Calculated properties

A vacancy on the yttrium sublattice next to nitrogen replacing oxygen in cubic Y2O3 (charge -3, spin 1/2, on the Y site with 6 O at a mean 2.28 Å, about C1 symmetry, nucleus: Y with 5 O at 2.12 to 2.40 Å and 1 N at 2.31 Å, 2.31 Å from the atom with the most spin) was studied in r2SCAN on HSE06 geometries (remark: the isotropic part lacks core polarization), where its isotropic ⁸⁹Y hyperfine coupling a equals -1.16 MHz and its axial ⁸⁹Y hyperfine coupling b (A∥ = a + 2b) equals -2.03 MHz. Within DD-PBE0 on HSE06 geometries, Y on Al's site next to Y on Al's site in alpha-Al2O3 (R-3c) (charge +1, spin 1/2, about C1 symmetry, nucleus: Y with 8 O at 2.07 to 3.00 Å, part of the defect, 4.12 Å from the atom with the most spin) (remark: the isotropic part lacks core polarization) is found to have an isotropic ⁸⁹Y hyperfine coupling a of -12.0 MHz and an axial ⁸⁹Y hyperfine coupling b (A∥ = a + 2b) of -3.88 MHz.